compound, space group, functional, mass-specific isochoric heat capacity at 298 K [kJ/(kg K)]
InSbS, "C2/m, monoclinic", r2SCAN+rVV10, 0.263
La2ZnPdO6, "P21/c, monoclinic", DFT (r2SCAN), 0.374
Na14Cd2O9, "P-3, trigonal", DFT (r2SCAN), 0.796
CuZn2GaTe4, "I-42m, tetragonal", r2SCAN+rVV10, 0.248